Crystal; Space group; Case; Functional; Band gap used in the calculation (HSE06 with spin-orbit coupling) [eV]
Ba3Sb2P; P-62m; -; r2SCAN's bands fitted to HSE06's (with spin-orbit coupling); 0.65
KCuTe; P63/mmc; -; r2SCAN's bands fitted to HSE06's (with spin-orbit coupling); 1.44
In2Ga4O9; C2/m; temperature: 900, bands: hse06, carriers: electrons, doping: 19; r2SCAN's bands fitted to HSE06's (with spin-orbit coupling); 3.60
Rb2Sn2O3; R-3m; -; r2SCAN's bands fitted to HSE06's (with spin-orbit coupling); 1.65